DFT results

- In3Ga2Al3P8 (Cm), Cd substituting for In (site 2 of 3), 1 in 6: PBEsol (remark: doubtful: it relaxed to a cell whose proportions differ from the given one's by over 8%) energy of substitution 0.94 eV
- MgO10P2V2 (C2/m), aluminum on the vanadium site, 1/6 substitution: BEEF-vdW (remark: doubtful: it includes the strain energy of another functional's geometry) energy of substitution 0.43 eV
- Sc3Ge2 (R-3), Ta substituting for Sc (13-fold site), 1 in 18: optB88-vdW (remark: doubtful: it includes the strain energy of another functional's geometry) energy of substitution 1.40 eV
- Cd6S7Zn (F222), gallium on the cadmium site (site 1 of 3), 1/12 substitution: r²SCAN energy of substitution 1.18 eV
- HfPd6Sc (P63/mmc), manganese on the scandium site, 1/4 substitution: HSE06 (remark: doubtful: it includes the strain energy of another functional's geometry) energy of substitution 2.25 eV
- O3SnTi (P-1), gallium on the tin site, 1/6 substitution: r²SCAN+rVV10 energy of substitution 0.70 eV
- ordered Ag3In0.5Al0.5 (P4/mmm), cadmium on the silver site (next to 8 Ag, 2 Al and 2 In), 1/24 substitution: r²SCAN energy of substitution 0.04 eV
- orthorhombic beryllium silicon nitride (Pna21), tin on the silicon site, 1/8 substitution: HSE06 (remark: doubtful: the cell isn't fully relaxed) energy of substitution 4.70 eV